compound	symmetry	case	theory	result
Bi4Se3S3	R3m	-	r²SCAN+rVV10	cell volume per atom 27.5 Å3/atom
SrTi2Nb2O6	P4/mmm	-	r²SCANh	theoretical band gap 0.00 eV
CuIn3Se5	P1	-	Boltzmann equation in r²SCAN	off-diagonal share of the lattice thermal conductivity at 300 K from r2SCAN Boltzmann transport 3.00 %; lattice thermal conductivity anisotropy κ_max/κ_min at 300 K (r2SCAN) 1.3; lowest directional κ_L at 300 K (r2SCAN) 2.67 W/(m·K); r2SCAN average phonon linewidth-to-frequency ratio at 300 K 2.2 %; Tr(κ_L)/3 at 300 K from DFT (r2SCAN) and the Boltzmann transport equation 3.11 W/(m·K)
Pm3Er	P63/mmc	(20-21) surface	DFT-r2SCAN	surface energy per unit area 1.01 J m-2
Zn4Ag8Nd	I4/mmm	-	DFT-r2SCAN	cell volume per atom 17.5 Å3/atom
ThCu2Ba2S5	C2/m	-	DFT-HSE06	theoretical smallest valence-to-conduction band separation at the same k-point 1.76 eV
RhTe6Cl3	R-3c	-	phonons at Γ and the response to a field (r²SCAN+rVV10)	static dielectric constant used in AMSET 23.9; polar phonon effective energy ħω_eff 19 meV
SnB4O7	Pmn21	(100) surface	DFT-r2SCAN	surface energy per unit area 0.67 J m-2
Cu2ZnGeTe2S2	P1	temperature: 300	r²SCAN+rVV10	κ_L along c at 300 K (r2SCAN-BTE) 6.69 W/(m·K)
RuSn2	I4/mcm	-	the bands' velocities (r²SCAN, with PBEsol's spin-orbit correction)	plasma energy ħω_p (r2SCAN) 5.37 eV
Zn4Cu4Sr3(103) surface	Immm	-	DFT-r2SCAN	surface energy per unit area 0.84 J m-2
Al2CS	I-42d	-	TASK	theoretical direct–fundamental bandgap difference (TASK) 0.00 eV
ZrFeSbO6	P312	-	DFT-r2SCAN	maximum magnetic moment on an individual atom 3.94 Bohr magnetons; magnetic polarization J 0.00 T; energy of the lowest non-ferromagnetic order relative to the ferromagnetic state -6 meV per magnetic atom
Zn6Ba5	Cmmm	-	r²SCAN+rVV10	mass per unit volume 5.04 g/cm³; energy relative to competing phases 34 meV/atom; cohesion energy 2.09 eV per atom; density of states at the Fermi energy 0.90 per eV per atom
Sc3Zr2N4	P-3m1	-	DFT-r2SCAN	spectral width of the hyperbolic region 0.00 eV; C* 29; CIE 1976 lightness (L*) 81; a* value -7; color coordinate b* 28; lowest plasma energy ħω_p over all polarisations 2.01 eV
Cs2GeTe3O12	R-3m	-	DFT-HSE06	theoretical smallest valence-to-conduction band separation at the same k-point 2.65 eV